DFT results

* pristine wurtzite ZnO(10-10), Si atom (in C4H12NSi; bonded to 2 H and N, and to O of the surface) of the adsorbed product of the step SiH2(NEt2)2 → SiH2(NEt2)* + NEt2*, adsorption density 0.75 nm⁻²: r²SCAN+rVV10 (remark: the product may have lower forms) bonded Si–H distance 1.48 angstrom, bonded Si–N distance 1.78 angstrom, d(Si–O_surf) 1.64 angstrom, height along the surface normal, measured from the adsorbate-free slab's topmost heavy atom 1.6 angstrom
* clean β-Si3N4(0001) surface, surface Si atom (bonded to H and 3 N; 0.2 Å below the adsorbate-free surface's top heavy atom; one of 2 alike) beside reacted GeH4 (split into GeH3 (on N and Si) and H (on Si)), adsorption density 0.67 nm⁻²: r²SCAN+rVV10 (remark: the surface is metastable, as it has a lower form; other products may be lower) bonded Si–H distance 1.46 angstrom, shortest Si–N bond 1.73 angstrom, longest Si–N bond 1.80 angstrom